Ti3MoIr2 [Cmmm]
functional: r2SCAN+rVV10+SOC
mean atomic volume: 14.8 A^3/atom

ordered Cd0.75Zn0.25Se [R3m, No. 160], at 2 GPa
functional: r²SCAN
mean atomic volume: 26.3 A^3/atom

ordered ZnSe0.6Te0.4 [R3m, No. 160]
functional: GGA-PBEsol
remark: without LO-TO splitting
maximum zone-center phonon frequency (no LO-TO splitting): 235 cm-1

Ti8PbGe3 [Imm2, No. 44]
functional: r²SCAN
mean atomic volume: 16.4 A^3/atom

YGa3N4 [Pmm2, No. 25]
functional: HSE
mean atomic volume: 12.8 A^3/atom

AlTaPt2 [Pmm2, No. 25]
functional: LDA
computed VBM–CBM gap: 0.00 eV

AlB4N5 [I-4m2, No. 119], +2% uniaxial strain along [110]
functional: r²SCAN
frequency of the lowest Γ-point optical mode (negative values denote imaginary frequencies): 257.7 cm-1
average κ_L at room temperature: 221.8 W/m·K
lattice thermal conductivity perpendicular to the c axis at room temperature: 272.0 W/m·K
direction-averaged lattice contribution to the thermal conductivity at room temperature with every element isotopically pure: 259.3 W/m·K

Nb2WAlC2 [P63mc]
functional: r²SCAN
mean atomic volume: 13.0 A^3/atom

Zr2MgIn [Pmmm]
functional: PET-OMAD-S (machine-learned potential)
frequency of the lowest Γ-point optical mode (negative values denote imaginary frequencies): 86.97 cm-1

Mg6CdZnO8 [P4/mmm]
functional: HSE
computed VBM–CBM gap: 2.96 eV

ordered Mg0.25Hg0.75Te [P-43m, No. 215]
functional: r²SCAN
D_calc: 6.730 g/cm^3
average nearest-neighbor distance ⟨d_NN⟩: 2.819 Å
lattice constant a: 6.545 Å
mean bond length at the Hg site for 4-fold coordination: 2.845 Å
mean bond length at the Mg site for 4-fold coordination: 2.803 Å

Al3P2Sb [Cm, No. 8]
functional: r2SCAN+SOC
mean atomic volume: 23.2 A^3/atom

AgIn3As2Se2 [P-4m2, No. 115]
functional: GGA-PBEsol
enthalpy of formation: -0.27 eV/atom

Pb4SnTe5 [R-3m, No. 166], -1% biaxial strain in the (0001) plane
functional: r²SCAN
strain component in the direction normal to (0001): 1.004 %

B11 TiAg [P4/nmm, No. 129], +2.4% uniaxial strain along [110], other dimensions held
functional: SCAN
density of states within about 0.2 eV of the Fermi energy: 0.384 states/eV per atom
avg. Fermi velocity v_F: 4.563 10⁵ m/s
strain energy: 5.344 meV per atom
uniaxial tensile stress (negative in compression): 4.202 GPa

BaAg2Ga3 [P6/mmm, No. 191], on the lattice of BaAg2Sn3
functional: GGA-PBEsol
c-axis resistivity–mean free path product: 10.77 10⁻¹⁶ Ω m²

Cs2Cd2SSe2 [C2/m, No. 12], +2% biaxial strain in the (100) plane, other dimensions held
functional: HSE
computed VBM–CBM gap: 2.26 eV

InAu2Sb [Pm, No. 6], -1.5% uniaxial strain along [010]
functional: r²SCAN
remark: without LO-TO splitting
maximum zone-center phonon frequency (no LO-TO splitting): 143 cm-1

TaMoCoPt [P-1, No. 2]
functional: HSE
mean atomic volume: 14.4 A^3/atom

ordered Sn0.25Si0.25Ge0.5 [Pm, No. 6]
functional: r²SCAN
enthalpy of formation: 0.08 eV/atom

BeCd3Se2Te2 [Fmm2]
functional: r2SCAN+D3(BJ)-ATM
enthalpy of formation: -0.62 eV/atom

Ru2ZrN [Cmmm, No. 65]
functional: HSE
B_0: 244 GPa

Sr2HfPtO6 [C2/m]
functional: r²SCAN
lattice constant a: 9.822 Å
cell parameter along the b axis: 5.659 Å
unit cell dimension c: 5.723 Å
D_calc: 8.266 g/cm^3
average nearest-neighbor distance ⟨d_NN⟩: 2.117 Å
conventional-cell β: 125.5 degrees

Ir4Ni [I4/m, No. 87]
functional: r2SCAN+rVV10
density of states within about 0.4 eV of the Fermi energy: 1.131 states/eV per atom